Calculated properties

rev-vdW-DF2 predicts that the band of the Si-O stretch of OH bonded to Si (mixed with the motion of the slab's own bonds; bend of OH bonded to Si; the higher in wavenumber of 2 such; 2 modes per cell) at the reacting site after the step O-MoCl4* + N2H4 → O-MoCl3(NHNH2)* + HCl (earlier: MoCl5 binds at O-H and loses Cl as HCl) on (101) surface of α-cristobalite SiO₂ with 4.9 Q³ silanols/nm² (1.6 nm² cell) (remark: the product may have lower forms) has an average length of the stretching bonds of 1.629 Å.